When Ti2B2C (space group P63/mmc) is calculated with r2SCAN meta-GGA, the bulk modulus B$_0$ is 255 GPa.